Calculated properties

Compound, System, Functional, Result
Si (silicon), "H-B pair (H_{i}–B_{Si}), C3v-symmetric defect, net charge 0", HSE06 at r²SCAN's lattice, "bond length H-B (at the defect, 64-site cell, one k-point) 1.331 Å"
hexagonal boron nitride, "H at an interstitial site (H_{i}), C3v-symmetric defect of charge -1, computed at the measured unit-cell dimensions", PBEsol, bond length H-B (at the defect) 1.223 Å